DFT results

With HSEsol+SOC, we obtain for the (110) facet of tetragonal Sc₃HfCu₂ (P4/mmm) (slab thickness = 6.8 Å) a density of electronic states g(E) within roughly 0.2 eV on either side of the Fermi level of 0.881 states/eV per atom.
Calculations on monoclinic Ca₃Ga₄Si₂ (C2/m) with DFT-HSE06 yield a density of electronic states g(E) within roughly 0.2 eV on either side of the Fermi level of 0.229 states/eV per atom.
Calculations on the (001) facet of monoclinic Sc₃Zn₄Al₂ (C2/m) (slab thickness = 21.8 Å) with HSE03 yield a density of electronic states g(E) within roughly 0.2 eV on either side of the Fermi level of 0.475 states/eV per atom.
With r2SCAN+rVV10, we obtain for the (100) surface of FePd3Cu (Cmcm) (3.9 Å film) a density of electronic states g(E) within roughly 0.2 eV on either side of the Fermi level of 0.558 states/eV per atom and a highest spin magnetic moment among all atomic sites of 3.604 Bohr magnetons.
Calculations on trigonal NiAuIn₂ (P-3m1) with r2SCAN+SOC yield a density of electronic states g(E) within roughly 0.2 eV on either side of the Fermi level of 0.402 states/eV per atom and an average Fermi velocity of 8.714 10⁵ m/s.
Calculations on the (101) facet of tetragonal Mg₂Pt₄Pd₂B (I4/mmm) (slab thickness = 4.6 Å) with DFT-HSE06 yield a density of electronic states g(E) within roughly 0.2 eV on either side of the Fermi level of 0.495 states/eV per atom.
Calculations on the (0001) facet of trigonal Ir₂Pt (P-3m1) (slab thickness = 13.4 Å) with DFT-PBEsol yield a density of electronic states g(E) within roughly 0.2 eV on either side of the Fermi level of 1.428 states/eV per atom.
With DFT-PBEsol, we obtain for rhombohedral Ti₃Ru₄Zn (R-3m) a density of electronic states g(E) within roughly 0.2 eV on either side of the Fermi level of 0.619 states/eV per atom, a Hill-averaged shear modulus G_H of 96.51 GPa, an E_VRH of 253.7 GPa, an elastic constant C11 of 357.3 GPa, an elastic constant C12 of 167.0 GPa and an elastic constant C13 of 161.7 GPa.
Calculations on the (100) surface of Hf3Al2 (P42/mnm) (7.5 Å film) with r2SCAN+SOC yield a density of electronic states g(E) within roughly 0.2 eV on either side of the Fermi level of 1.016 states/eV per atom.
Calculations on the (100) facet of orthorhombic HfTi₂O (Cmmm) (slab thickness = 4.6 Å) with DFT-HSE06 yield a density of electronic states g(E) within roughly 0.2 eV on either side of the Fermi level of 0.404 states/eV per atom.
With r2SCAN+SOC, we obtain for the (100) facet of monoclinic Mo₂Rh₂Pt₅ (C2/m) (slab thickness = 16.5 Å) a density of electronic states g(E) within roughly 0.2 eV on either side of the Fermi level of 0.884 states/eV per atom.
Calculations on the (0001) surface of Pd2Sn3 (P63/mmc) (19.5 Å film) with DFT-HSE06 yield a density of electronic states g(E) within roughly 0.2 eV on either side of the Fermi level of 0.366 states/eV per atom.